Computed values

When a (101)-oriented surface of tetragonal Br2Cl4K2Mn (I4/mmm) (t_film = 17.0 Å) is calculated with r²SCAN+rVV10, the electron affinity (EA) is 5.73 eV.
When a substitutional Cu impurity at the Mo site (Cu_Mo) in AlB2-type B2Mo (Cu doping level: 12.5%) is calculated with HSE12, the electronic density of states near the Fermi level (within about 0.4 eV) is 0.286 states/eV per atom.
We ran r²SCAN+D3(BJ)-ATM on a neutral Rh-on-Ti antisite (next to 7 Rh and 1 Ti) in Ti4Rh3 (R-3) (28-atom cell) and found that its electronic density of states near the Fermi level (within about 0.4 eV) is 0.924 states/eV per atom.
When a neutral In vacancy (V_In) in tetragonal ordered Mg3In0.5Al0.5 (P4/mmm) (periodic cell with 32 atoms) is calculated with r2SCAN, the average outward movement of the atoms coordinating the defect site is 0.008 Å and the maximum displacement of a host atom from its unrelaxed position is 0.021 Å.
When a (001)-oriented surface of monoclinic GeMg2O8Si2 (C2/m) (t_film = 15.2 Å) is calculated with MS1 (remark: doubtful: it includes the strain energy of another functional's geometry), the surface formation energy is 1.58 J/m^2.
When Sc3NiZn2 (Cmmm) is calculated with HSE06 (remark: doubtful: it includes the strain energy of another functional's geometry), the formation energy per atom is -0.42 eV atom⁻¹.
We ran PBEsol on a substitutional K impurity at the Ba site (K_Ba) (site 2 of 2) in trigonal Ba3O9ScZr2 (P-3m1) (site fraction 1/6) and found that its ΔE_sub is 4.52 eV.
We ran MS-B86bl on hexagonal Al6FeZn2 (P-62m) and found that its electronic density of states near the Fermi level (within about 0.4 eV) is 0.396 states/eV per atom.
When the (110) surface of LaPtAuGa2 (P4/nmm) (8.7 Å film) is calculated with r2SCAN (remark: doubtful), the electronic density of states near the Fermi level (within about 0.2 eV) is 0.604 states/eV per atom.
When Ta2Nb5 (R-3m) is calculated with HSE12s, the electronic density of states near the Fermi level (within about 0.2 eV) is 1.194 states/eV per atom.
We ran r²SCAN+rVV10 on a neutral Ta vacancy (next to 12 Cr, 3 Ga and 1 Ta) in Ta3Cr8Ga (P3m1) (36-atom cell) and found that its electronic density of states near the Fermi level (within about 0.4 eV) is 0.858 states/eV per atom.
We ran PBEsol on a substitutional Sn impurity at the Cr site (Sn_Cr) (site 2 of 2) in rhombohedral Cr3RhS6 (R-3) (site fraction 1/9) and found that its electronic density of states near the Fermi level (within about 0.4 eV) is 0.324 states/eV per atom, its spin polarisation in the vicinity of the Fermi level is 0.25 %, its M_tot per cell is 5.219 μ_B and its highest spin magnetic moment among all atomic sites is 2.560 μ_B.
We ran MS-PBEl on a (010)-oriented surface of orthorhombic AuBaGa2Mg (Imm2) (t_film = 11.4 Å) and found that its electronic density of states near the Fermi level (within about 0.2 eV) is 0.603 states/eV per atom.
We ran HSE06 on a (110)-oriented surface of monoclinic Mn2O7Ta2 (C2/m) (t_film = 10.5 Å) (remark: not the ground state) and found that its highest spin magnetic moment among all atomic sites is 4.377 μ_B.
When monoclinic AgCl6InK (C2) is calculated with PBEsol, the volume per atom is 28.8 Å³/atom.
When rhombohedral S2Te5Zn7 (R3m) is calculated with PBEsol, the G_Hill is 25.47 GPa, the aggregate Young's modulus Y (VRH) is 66.20 GPa, the C11 is 93.33 GPa and the C12 is 36.98 GPa.
When a (100)-oriented surface of monoclinic AuSb2Sn4 (C2/m) (t_film = 17.8 Å) is calculated with r2SCAN, the surface formation energy is 0.46 J/m^2.
We ran r2SCAN on tetragonal BiIn9Sn2 (P4/mmm) and found that its electronic density of states near the Fermi level (within about 0.4 eV) is 0.485 states/eV per atom.
When the (001) surface of MnFe4 (I4/mmm) (7.0 Å film) is calculated with LDA (remark: doubtful: it includes the strain energy of another functional's geometry), the surface formation energy is 3.48 J/m^2.
We ran HSE12s on the (110) surface of HgZnTe2 (I-42d) (8.9 Å film) and found that its calculated minimum direct band gap is 1.919 eV.
We ran HSE12s on a neutral Sc vacancy in CaScSb (P4/nmm) (24-atom cell) and found that its electronic density of states near the Fermi level (within about 0.4 eV) is 0.590 states/eV per atom.
We ran PBEsol on ScPt2In (P4/mmm) (remark: without LO-TO splitting) and found that its highest optical phonon frequency at Γ is 297 1/cm.
We ran r²SCAN+D3(BJ)-ATM on a neutral La vacancy (V_La) in monoclinic As5La (P21/m) (36-atom host supercell, As-rich regime) and found that its formation enthalpy is 1.60 eV.
When a (001)-oriented surface of tetragonal Ga2Pt4Sr (P42/mnm) (t_film = 4.0 Å) is calculated with r²SCAN+SOC, the workfunction is 3.96 eV.
We ran r2SCAN on InBPSb (P3m1) and found that its bulk modulus B0 is 77 GPa.
When Bi3AsSe3O4 (Amm2) is calculated with SCAN+rVV10 (remark: doubtful: it includes the strain energy of another functional's geometry), the formation energy per atom is -0.76 eV atom⁻¹.
We ran r2SCAN on a substitutional Te impurity at the Cl site (Te_Cl) in cubic AuCl3K4 (Pm-3m) (site fraction 1/12) (remark: doubtful) and found that its highest spin magnetic moment among all atomic sites is 0.684 μ_B.
We ran MS1 on a substitutional Bi impurity at the As site (Bi_As) in rhombohedral As2CaIn2O7 (R32) (site fraction 1/6) (remark: doubtful: it includes the strain energy of another functional's geometry) and found that its ΔE_sub is 0.62 eV.
We ran LDA on a (10-10)-oriented surface of hexagonal Au2GaMg (P63/mmc) (t_film = 7.6 Å) (remark: doubtful) and found that its electronic density of states near the Fermi level (within about 0.2 eV) is 0.342 states/eV per atom.
We ran HSE06@PBE on a sheet of SnZnSSe (R3m) (3 layers) and found that its calculated VBM–CBM gap is 1.62 eV.
We ran HSE06 on a neutral Mg vacancy (next to 12 Mg) in Mg3Zr (P4/mmm) (48-atom cell, Zr-rich) (remark: doubtful: it includes the strain energy of another functional's geometry) and found that its formation enthalpy is 1.08 eV.
We ran r2SCAN on neutral H in an interstitial position (H_i) in tetragonal Pt2Ru (I4/mmm) (27-atom host supercell, Ru-rich regime) and found that its formation enthalpy is 0.88 eV.